DFT results

1. In₂Zn₅Te₈ (No. 119): HSE06 with spin-orbit coupling where it matters, over all directions electron effective mass 0.17 electron masses
2. ScTaC2 (R-3m): r²SCAN theoretical band gap 0.00 eV
3. Sn₂Au₂Ba (No. 129): r²SCAN, from the optical spectrum plasma energy of the free electrons 4.97 eV
4. Hf2ZnN (P63/mmc): r²SCAN density 11.66 g/cm³, energy above competing phases 96 meV/atom, cohesive energy 5.79 eV/atom, states at Fermi level 0.37 per eV per atom